First-principles data

Ge4SeS3, sheet by PBE → average nearest-neighbor distance ⟨dNN⟩ 2.440 angstrom, distance between the outermost atomic planes 2.522 angstrom, lattice parameter along the a axis 7.540 angstrom, lattice constant b 8.690 angstrom, average distance between Se and its 3 nearest neighbours 2.599 angstrom, average distance between S and its 3 nearest neighbours 2.468 angstrom
NbMoAs2 (010) (space group #11), 3.5-Å-thick slab by PBE → average nearest-neighbor distance ⟨dNN⟩ 2.542 angstrom, vertical distance between the film's topmost and bottommost nuclei 2.507 angstrom, smallest interatomic separation 2.519 angstrom
alumina (11-20) (space group #160), 4.5-Å-thick slab by r2SCAN → average nearest-neighbor distance ⟨dNN⟩ 1.763 angstrom, vertical distance between the film's topmost and bottommost nuclei 4.155 angstrom, smallest interatomic separation 1.710 angstrom
hafnium disulfide (space group #194), isolated sheet, thickness of 2 layers by PBE+D3(BJ) → average nearest-neighbor distance ⟨dNN⟩ 2.557 angstrom, distance between the outermost atomic planes 9.227 angstrom, average interlayer spacing 6.094 angstrom
NbTiO4 (100) (space group #65), 13.2-Å-thick slab by PBEsol → average nearest-neighbor distance ⟨dNN⟩ 1.908 angstrom, vertical distance between the film's topmost and bottommost nuclei 12.79 angstrom, smallest interatomic separation 1.812 angstrom
tantalum disilicide, (0001) thin film, ~9 Å thick, outermost Ta replaced by Mo by PBE → average nearest-neighbor distance ⟨dNN⟩ 2.527 angstrom, distance between the outermost atomic planes 6.682 angstrom, distance from a substituent to the closest unsubstituted atom of the slab 2.450 angstrom
wurtzite AlN (space group P63mc), (10-10) surface, 5.4 Å film by PBEsol → average nearest-neighbor distance ⟨dNN⟩ 1.801 angstrom, vertical distance between the film's topmost and bottommost nuclei 3.531 angstrom, smallest interatomic separation 1.779 angstrom
In2GaN3 (100) (space group #36), 10.4-Å-thick slab by PBE → average nearest-neighbor distance ⟨dNN⟩ 2.026 angstrom, vertical distance between the film's topmost and bottommost nuclei 8.545 angstrom, smallest interatomic separation 1.955 angstrom
HfZr3S2Se4Te2, isolated sheet by r2SCAN → average nearest-neighbor distance ⟨dNN⟩ 2.648 angstrom, distance between the outermost atomic planes 3.377 angstrom, lattice parameter along the a axis 7.650 angstrom, lattice constant b 13.24 angstrom, average distance between Hf and its 6 nearest neighbours 2.689 angstrom, average distance between Zr and its 6 nearest neighbours 2.722 angstrom
Ru3Ga (0001) (space group #194), 6.5-Å-thick slab by PBE → average nearest-neighbor distance ⟨dNN⟩ 2.626 angstrom, vertical distance between the film's topmost and bottommost nuclei 4.843 angstrom, smallest interatomic separation 2.592 angstrom
NbSSe (space group #160), isolated sheet, thickness of 3 layers by PBE+D3(BJ) → average nearest-neighbor distance ⟨dNN⟩ 2.508 angstrom, distance between the outermost atomic planes 15.38 angstrom, average interlayer spacing 6.063 angstrom
Ni3Cu3Al2 (11-20) (space group #166), 4.1-Å-thick slab by PBE → average nearest-neighbor distance ⟨dNN⟩ 2.436 angstrom, vertical distance between the film's topmost and bottommost nuclei 2.195 angstrom, smallest interatomic separation 2.388 angstrom
PtCuAl4 (space group Cmme), (110) surface, 8.9 Å film by PBEsol → average nearest-neighbor distance ⟨dNN⟩ 2.496 angstrom, vertical distance between the film's topmost and bottommost nuclei 7.328 angstrom, smallest interatomic separation 2.455 angstrom
CoNiCu (010) (space group #44), 3.6-Å-thick slab by PBE → average nearest-neighbor distance ⟨dNN⟩ 2.418 angstrom, vertical distance between the film's topmost and bottommost nuclei 2.117 angstrom, smallest interatomic separation 2.380 angstrom
Sb4Se3Te3 (space group Pm), sheet, 1 layer by PBE+D3(BJ) → average nearest-neighbor distance ⟨dNN⟩ 2.767 angstrom, distance between the outermost atomic planes 12.04 angstrom, lattice parameter along the a axis 4.097 angstrom, lattice constant b 11.38 angstrom
FeNiSi2 (100) (space group #4), 13.4-Å-thick slab by PBE (remark: doubtful) → average nearest-neighbor distance ⟨dNN⟩ 2.317 angstrom, vertical distance between the film's topmost and bottommost nuclei 11.76 angstrom, smallest interatomic separation 2.288 angstrom
CaBe2As2 (11-20) (space group #164), 5.8-Å-thick slab by r2SCAN → average nearest-neighbor distance ⟨dNN⟩ 2.366 angstrom, vertical distance between the film's topmost and bottommost nuclei 4.044 angstrom, smallest interatomic separation 2.183 angstrom
Bi2Sb2Se3Te3 (010) (space group #8), 8.4-Å-thick slab by PBE → average nearest-neighbor distance ⟨dNN⟩ 2.720 angstrom, vertical distance between the film's topmost and bottommost nuclei 11.10 angstrom, smallest interatomic separation 2.570 angstrom
TaTiC2 (110) (space group #123), 4.4-Å-thick slab by PBE → average nearest-neighbor distance ⟨dNN⟩ 2.146 angstrom, vertical distance between the film's topmost and bottommost nuclei 2.288 angstrom, smallest interatomic separation 2.135 angstrom
CuNiTe2 (10-10) (space group #164), 7.2-Å-thick slab by PBE → average nearest-neighbor distance ⟨dNN⟩ 2.589 angstrom, vertical distance between the film's topmost and bottommost nuclei 5.843 angstrom, smallest interatomic separation 2.541 angstrom
WSeTe (space group #164), isolated sheet, thickness of 2 layers by PBE+D3(BJ) → average nearest-neighbor distance ⟨dNN⟩ 2.603 angstrom, distance between the outermost atomic planes 10.27 angstrom, average interlayer spacing 6.839 angstrom
MnCo2 (0001) (space group #164), 17.9-Å-thick slab by PBEsol (remark: doubtful) → average nearest-neighbor distance ⟨dNN⟩ 2.381 angstrom, vertical distance between the film's topmost and bottommost nuclei 15.67 angstrom, smallest interatomic separation 2.354 angstrom
InLiO (110) (space group #123), 6.2-Å-thick slab by LDA → average nearest-neighbor distance ⟨dNN⟩ 2.070 angstrom, vertical distance between the film's topmost and bottommost nuclei 4.489 angstrom, smallest interatomic separation 1.916 angstrom
SnPbSi6 (11-20) (space group #160), 12.3-Å-thick slab by PBE → average nearest-neighbor distance ⟨dNN⟩ 2.451 angstrom, vertical distance between the film's topmost and bottommost nuclei 11.60 angstrom, smallest interatomic separation 2.333 angstrom
Mg2ZnO3 (space group P-3m1), (10-10) surface, 7.8 Å film by PBEsol → average nearest-neighbor distance ⟨dNN⟩ 1.957 angstrom, vertical distance between the film's topmost and bottommost nuclei 6.883 angstrom, smallest interatomic separation 1.876 angstrom
rutile tin dioxide (001), 9.7-Å-thick slab by PBE → average nearest-neighbor distance ⟨dNN⟩ 2.021 angstrom, vertical distance between the film's topmost and bottommost nuclei 8.337 angstrom, smallest interatomic separation 1.982 angstrom
L10 NiFe (110) (space group #123), 10.5-Å-thick slab by PBEsol → average nearest-neighbor distance ⟨dNN⟩ 2.446 angstrom, vertical distance between the film's topmost and bottommost nuclei 8.714 angstrom, smallest interatomic separation 2.424 angstrom
chalcostibite copper antimony disulfide (010) (space group #62), 9.6-Å-thick slab by PBE → average nearest-neighbor distance ⟨dNN⟩ 2.311 angstrom, vertical distance between the film's topmost and bottommost nuclei 7.770 angstrom, smallest interatomic separation 2.235 angstrom
NiAl4 (110) (space group #87), 13.0-Å-thick slab by PBEsol → average nearest-neighbor distance ⟨dNN⟩ 2.492 angstrom, vertical distance between the film's topmost and bottommost nuclei 11.96 angstrom, smallest interatomic separation 2.419 angstrom
alpha-vanadium pentoxide (010) (space group #59), 17.5-Å-thick slab by PBEsol → average nearest-neighbor distance ⟨dNN⟩ 1.692 angstrom, vertical distance between the film's topmost and bottommost nuclei 15.89 angstrom, smallest interatomic separation 1.583 angstrom
LaPtIn (10-10) (space group #189), 6.7-Å-thick slab by PBE → average nearest-neighbor distance ⟨dNN⟩ 2.892 angstrom, vertical distance between the film's topmost and bottommost nuclei 5.162 angstrom, smallest interatomic separation 2.765 angstrom
sinoite (disilicon dinitride oxide), (010)-oriented surface, 11.1-Å-thick slab by PBE → average nearest-neighbor distance ⟨dNN⟩ 1.660 angstrom, vertical distance between the film's topmost and bottommost nuclei 9.768 angstrom, smallest interatomic separation 1.612 angstrom